Computed values

tetragonal Zn2MnSrBaAs2O2 [I4mm], -0.5% biaxial strain in the (001) plane / MACE-MPA-0 (machine-learned potential) / energy relative to the unstrained structure: 0.417 meV per atom / mean in-plane normal stress in the tension-positive convention: -0.716 GPa
tetragonal InAcOTe2 [P4/nmm] / SCAN+rVV10 (remark: doubtful: it includes the strain energy of another functional's geometry) / formation energy from the elements: -1.78 eV atom⁻¹
tetragonal Al3AgEu [I4mm] / PBEsol / calculated electronic band gap: 0.00 eV
orthorhombic GeSn3TeSe3 [Imma], Imma order with 42% unlike pairs / r2SCAN / cell volume per atom: 27.4 Å³/atom